crystal, case, theory, remark, 0 K thermochemical threshold energy [eV]
the gas-phase dissociative ionization e⁻ + BH2(NHtBu) → BH(NHtBu) + H⁺ + 2 e⁻, -, CCSD(T)//ωB97X-D3(BJ), not checked against measurements, 18.09
the gas-phase dissociative electron attachment e⁻ + Sn(OtBu)4 → Sn(OtBu)3 + OtBu⁻, -, PBE0-D3(BJ)//ωB97X-D3(BJ), not checked against measurements, 1.49
gas-phase ion-pair formation e⁻ + ZrF2(NMe2) → ZrF(NMe2)⁺ + F⁻ + e⁻, -, r2SCAN-D4//ωB97X-D3(BJ), not checked against measurements, 9.75
OH⁻ + SiH₃ fragmentation channel in DEA to gaseous SiH₃(OH), -, r2SCAN-D4//ωB97X-D3(BJ), not checked against measurements, 3.37
dissociative attachment process e + SeOF₄ → F + SeOF₃⁻ in the gas phase, -, r2SCAN-D4//ωB97X-D3(BJ), not checked against measurements, -1.93
gas-phase dissociative ionization e⁻ + GeCl2(NCMe) → GeCl(NCMe)⁺ + Cl + 2 e⁻, NCMe: acetonitrile, CCSD(T)//ωB97X-D3(BJ), not checked against measurements, 10.06
gas-phase dissociative ionization e⁻ + IrMe(CO)2 → Ir(CO)2 + CH3⁺ + 2 e⁻, -, CCSD(T)//ωB97X-D3(BJ), not checked against measurements, 12.17
the gas-phase dissociative ionization e⁻ + FeI3 → FeI2⁺ + I + 2 e⁻, -, r2SCAN-D4//ωB97X-D3(BJ), "not checked against measurements; includes a large, rough spin-orbit shift; a ground state's spin is unsure", 10.54